Calculated properties

formula; method; valence offset (film less substrate) [eV]; conduction offset (film less substrate) [eV]
Cmcm Ta3N5(001) on Fm-3m BaO(100); r2SCAN+rVV10 with HSE06 band edges; 1.05; 0.0580